DFT results

* HgPt₃Al₈ (Pm3̄m): MACE-MPA-0 (machine-learned potential) energy of formation -0.67 eV per atom
* YSc3Cu4Si4 (C2/m): BEEF-vdW density of states within about 0.4 eV of the Fermi level 0.439 states/eV per atom